Simulation summary

ordered InP$_{0.5}$As$_{0.5}$ [P3m1, no. 156], neutral phosphorus vacancy defect (site 3 of 4), 48-atom cell by DFT-HSE06 (remark: doubtful) => total spin moment per cell 1 μB
M'-YTaO$_4$, indium on the tantalum site, 1 in 4 by r2SCAN+D3(BJ)-ATM => total spin moment per cell 2 μB, highest spin magnetic moment among all atomic sites 0.684 μB
ZrTe, neutral tellurium vacancy defect in a sheet, 36-atom cell by DFT-PBEsol (remark: doubtful) => total spin moment per cell 0.486 μB, highest spin magnetic moment among all atomic sites 0.044 μB
wolframite-type MgWO4 [P2/c], Re substituting for W, 1 in 4 by DFT-PBEsol => total spin moment per cell 1 μB
Pd$_6$AuAg [P4/mmm, no. 123], nickel on the palladium site (next to 4 Ag and 8 Pd), 1 in 24 by DFT-PBEsol (remark: doubtful) => total spin moment per cell 2.004 μB
FeSeO4 [Pmn21], N substituting for O (site 1 of 3), 6.25% N by DFT-r2SCAN (remark: not the ground state) => total spin moment per cell 17 μB, highest spin magnetic moment among all atomic sites 3.744 μB
LuPb$_2$SbO$_6$ [C2/m, no. 12], neutral oxygen self-interstitial, 30-atom cell by DFT-r2SCAN (remark: doubtful: the cell's symmetry or starting geometry may have kept it from a lower structure) => total spin moment per cell 2 μB, highest spin magnetic moment among all atomic sites 1.095 μB
CsCaSbCl$_6$ [P312, no. 149], lead on the antimony site, 16.7% Pb by DFT-r2SCAN => total spin moment per cell 1 μB, highest spin magnetic moment among all atomic sites 0.094 μB